Within B2GP-PLYP-D3(BJ)//ωB97X-D3(BJ), the gas-phase dissociative electron attachment e⁻ + InMe(iPr) → InMe⁻ + iPr (remark: not checked against measurements) is found to have a thermodynamic threshold (T = 0 K) of 0.57 eV.
cubic W [Im-3m] (in compression along [100], other stresses relaxed) was studied in r2SCAN, where its E_strain at 10.9% compressive strain equals 311.4 meV per atom, its E_strain at 12% compressive strain equals 370.6 meV per atom and its E_strain at 14% compressive strain equals 465.8 meV per atom.